Computed values

Task: estimate the optB88-vdW//rev-vdW-DF2 result for the step c-[CH2CH2CH2CHCHCH](ad) → chd(ad) + H(ad) on the (111) facet of Rh (chd: 1,3-cyclohexadiene) (remark: not checked against measurements).
Answer: reaction energy (each species adsorbed separately) -0.15 eV